First-principles data

| formula | space group | case | functional | remark | result | experiment |
|---|---|---|---|---|---|---|
| Cs2SiH6 | P-3m1 | - | EV93 | - | calculated band gap Eg 3.12 eV | - |
| Nb4ZnC2P | P-6m2 | - | r2SCAN meta-GGA | - | lattice parameter a 3.237 angstrom; unit-cell edge length c 12.45 angstrom | - |
| Pt2Ag3 | R-3m | (10-11) surface, 7.2 Å film | HSE12s | doubtful: it includes the strain energy of another functional's geometry | surface energy 1.31 J m-2 | - |
| Ba2Mg3Ag | R-3m | neutral Mg vacancy, 24-atom cell, from the pure elements | DFT-LDA | doubtful: it includes the strain energy of another functional's geometry | defect formation energy 1.22 eV | - |
| NpAsS(100) | P4/nmm | film 7.6 angstroms in thickness | r2SCAN meta-GGA | - | WF 3.64 eV | - |
| Hg4ZnSe2Te3 | R3m | (11-20) surface, 6.6 Å film | r2SCAN meta-GGA | - | average nearest-neighbour interatomic distance 2.654 angstrom; extent of the slab's atomic coordinates along the surface normal 5.124 angstrom; smallest interatomic separation 2.423 angstrom | - |
| CdHgSeTe | P-4m2 | sulfur at the tellurium position (S_Te) (next to 4 Hg), 1-in-8 replacement | HSE06 hybrid DFT | - | calculated largest energy gap near the Fermi level 0.508 eV; calculated highest occupied to lowest unoccupied eigenvalue gap 0.508 eV | - |
| RbMgSbBr6(11-20) | P312 | film 10.6 angstroms in thickness | r2SCAN meta-GGA | - | surface energy 0.15 J m-2 | - |
| Hf2ZrS4Te2 | P-3m1 | neutral antisite tellurium on the sulfur sublattice (Te_S) (next to 3 Hf), supercell of 36 atoms | MS-PBEl | - | average DOS within approximately ±0.4 eV of the Fermi level 0.234 states/eV per atom | - |
| HgPbSSe | P2/m | - | DFT (PBEsol) | - | directionally averaged hole effective mass (harmonic mean) 0.664 m_0 | - |
| Pd6ZnIn5 | C2/m | silver at the palladium position (Ag_Pd) (next to 7 In, 6 Pd and 1 Zn), 1-in-12 replacement | r2SCAN+rVV10 | - | average DOS within approximately ±0.4 eV of the Fermi level 0.302 states/eV per atom | - |
| SrYAgSTe2 | Cmcm | - | HISS | - | calculated band gap Eg 1.92 eV | - |
| SrAl | P63/mmc | - | DFT (PBEsol) | - | lattice parameter a 4.466 angstrom; unit-cell edge length c 16.57 angstrom; mass per unit volume 2.660 g/cm^3; average nearest-neighbour interatomic distance 3.001 angstrom; smallest interatomic separation 2.578 angstrom | SrAl (phase not stated): density = 2.782 g/cm³ (X-ray density) |
| Pb2ZrTiO6 (PZT 50/50) | Pmm2 | - | DFT (PBEsol) | - | calculated largest energy gap near the Fermi level 2.262 eV; calculated highest occupied to lowest unoccupied eigenvalue gap 2.262 eV | - |
| Ag2Rh2Pt5 | Imm2 | - | r2SCAN meta-GGA | - | enthalpy of formation 0.09 eV/atom | - |
| Sc5Sb3PSe | Cm | - | r2SCAN meta-GGA | - | V/N 23.2 A^3/atom | - |
| PdZrAs2(101) | P4/nmm | film 14.2 angstroms in thickness | HSE06 hybrid DFT | - | calculated band gap Eg 0.00 eV | - |
| Ti10B3C3Si4 | P2/m | - | r2SCAN meta-GGA | - | mean interatomic distance between carbon and its 6 nearest neighbouring atoms 2.154 angstrom; mean interatomic distance between boron and its 6 nearest neighbouring atoms 2.187 angstrom | - |
| FePd3Cu(100) | Cmcm | film 7.8 angstroms in thickness | HISS | - | calculated band gap Eg 0.00 eV | - |
| KRbCd2F6 | Fm-3m | - | DFT (PBEsol) | - | average electronic part of the relative permittivity 2.399; mean long-wavelength refractive index 1.549; optical anisotropy Δn (ne − no) 0.000 | - |
| Fe10CoPd | C2/m | - | TM | - | average DOS within approximately ±0.4 eV of the Fermi level 0.688 states/eV per atom; DOS spin polarization near EF -29.76 %; largest on-site spin moment 2.782 μB | - |
| ordered Ge0.5Si0.5O2(010) | Cmmm | film 15.3 angstroms in thickness | GW (G₀W₀@r2SCAN) | - | calculated minimum direct band gap 5.712 eV | - |
| Ir (iridium) | C2/m | neutral nitrogen in an interstitial position (N_i), supercell of 27 atoms | HSE06 hybrid DFT | - | average DOS within approximately ±0.4 eV of the Fermi level 0.749 states/eV per atom | - |
| Mg6AuBi2(10-10) | P-62m | film 19.8 angstroms in thickness | SCAN+rVV10 | - | average DOS within approximately ±0.2 eV of the Fermi level 0.179 states/eV per atom | - |